First-principles data

DFT-PBEsol run on RuCu4Al5 [P4/m] finished: elastic stiffness constant C33 = 214.1 GPa, elastic stiffness constant C44 = 108.7 GPa, polycrystalline Poisson's ratio ν (Hill average) = 0.284, polycrystalline longitudinal elastic wave velocity vl = 6.299 km/s, transverse acoustic velocity vT in polycrystalline form = 3.459 km/s, Debye temperature from elastic constants = 489.3 K
DFT-PBEsol run on Ir2B3 [P63/mmc] finished: elastic stiffness constant C33 = 823.6 GPa, elastic stiffness constant C44 = 130.4 GPa, polycrystalline Poisson's ratio ν (Hill average) = 0.331, polycrystalline longitudinal elastic wave velocity vl = 5.832 km/s, transverse acoustic velocity vT in polycrystalline form = 2.933 km/s, Debye temperature from elastic constants = 453.4 K
B3LYP run on Al2In3P2As3 [R3m] finished: elastic stiffness constant C33 = 128.0 GPa, elastic stiffness constant C44 = 32.06 GPa, polycrystalline Poisson's ratio ν (Hill average) = 0.250, empirical Vickers hardness estimate = 5.521 GPa, polycrystalline longitudinal elastic wave velocity vl = 5.011 km/s, transverse acoustic velocity vT in polycrystalline form = 2.894 km/s
hybrid DFT (HSE06) run on MoHfSi2C4 [P3m1] finished: elastic stiffness constant C33 = 411.0 GPa, elastic stiffness constant C44 = 1.72 GPa, polycrystalline Poisson's ratio ν (Hill average) = 0.416
DFT-PBEsol run on NbTi3Hf2N6 [P-6m2] finished: elastic stiffness constant C33 = 624.1 GPa, elastic stiffness constant C44 = 115.6 GPa, polycrystalline Poisson's ratio ν (Hill average) = 0.263, polycrystalline longitudinal elastic wave velocity vl = 7.449 km/s, transverse acoustic velocity vT in polycrystalline form = 4.223 km/s, Debye temperature from elastic constants = 644.4 K
DFT-PBEsol run on NiCo2Sn2 [P3m1] finished: elastic stiffness constant C33 = 322.0 GPa, elastic stiffness constant C44 = 57.38 GPa, direction-averaged ωp = 3.584 eV, intraband plasma frequency ωp (E ∥ ab) = 3.970 eV, Drude ħω_p (c-axis component) = 2.648 eV, directionally averaged resistivity–mean free path product = 11.89 10⁻¹⁶ Ω m²
DFT-PBEsol run on AlIr2HfCa [I-4m2] finished: elastic stiffness constant C33 = 231.7 GPa, elastic stiffness constant C44 = 30.80 GPa, direction-averaged ωp = 3.745 eV, intraband plasma frequency ωp (E ∥ ab) = 3.481 eV, Drude ħω_p (c-axis component) = 4.224 eV, directionally averaged resistivity–mean free path product = 17.26 10⁻¹⁶ Ω m²
DFT-PBEsol run on Ti6N [P-31m] finished: elastic stiffness constant C33 = 249.3 GPa, elastic stiffness constant C44 = 63.17 GPa, polycrystalline Poisson's ratio ν (Hill average) = 0.289, polycrystalline longitudinal elastic wave velocity vl = 6.972 km/s, transverse acoustic velocity vT in polycrystalline form = 3.796 km/s, Debye temperature from elastic constants = 511.7 K